Ir(MeCp)(COD)/CH3CH2OH process for thermal ALD of Ir on Ir(111), doses: 10 Pa for 2 s then 100 Pa for 10 s, with 5 s purges, cod: 1,5-cyclooctadiene | a mean-field microkinetic model on rev-vdW-DF2 (worse than guessing on published processes) (remark: this model missed its lab check; the model has no sink for the precursor's carbon, so any that stays limits growth; no growth of Ir, with solid C favoured; that may be false, as this functional puts deposition too far uphill) | net Ir deposition per ALD cycle at 100 °C 0.00 atoms/nm² | net Ir deposition per ALD cycle at 200 °C 0.00 atoms/nm² | net Ir deposition per ALD cycle at 300 °C 0.00 atoms/nm² | net Ir deposition per ALD cycle at 400 °C 0.00 atoms/nm²
thermal ALD of IrSi on Si-terminated IrSi(011) (axes b < a < c) from Ir(C2H4)2Cp, then SiCl4, then H2, doses: 10 Pa for 2 s then 100 Pa for 10 s then 100 Pa for 10 s, with 5 s purges | a mean-field microkinetic model on r2SCAN+rVV10//rev-vdW-DF2 (worse than guessing on published processes) (remark: this model missed its lab check; growth from the precursor alone may be false; the model has no sink for the precursor's carbon, so any that stays limits growth; no growth of IrSi; that may be false, as this functional puts deposition too far uphill; not yet steady) | net Ir deposition per ALD cycle at 300 °C 0.00 atoms/nm² | net Si deposition per ALD cycle at 300 °C 0.022 atoms/nm²